{"compound": "hydroxylated α-cristobalite SiO2(101) (single silanols, 4.9 OH/nm²)", "system": "band of the Si-O stretch of OH bonded to Si (mixed with the bend of OH bonded to Si; motion of the slab's own bonds; the lower in wavenumber of 2 such; 2 modes per cell) at the reacting site after the step O-H* + MoOCl4 → O-MoOCl3* + HCl, 1.6 nm² surface cell", "method": "rev-vdW-DF2", "remark": "not checked against measurements; the product may have lower forms; less sure, as it couples to atoms that were held", "infrared intensity (per cell, field normal to the surface) [km/mol]": 58}